First-principles data

According to OFR2, CuAg3Br8 (space group #166) has a volume of 24.5 Å³/atom.
According to GFN1-xTB (tight binding), B2AsN (space group #115) has a volume of 9.3 Å³/atom.
According to vdW-DF3-opt2, ZnAu2Ga (space group P63/mmc) (at 2.5 GPa) has a volume of 17.2 Å³/atom.
According to DFT (PBEsol), Ga4InP2As3 (space group #44) has a volume of 22.6 Å³/atom.